Mg_Ni in FM Ni(100) (site depth 1.7 Å) by rev-vdW-DF2 => height of Mg above the clean surface's top atoms -1.67 Å, displacement of Mg from the lattice site 0.02 Å, distance from Mg to the nearest Ni 2.49 Å, Bader charge of Mg 1.50 e, change in the slab's magnetic moment -1.8 μB, largest displacement of a host atom 0.11 Å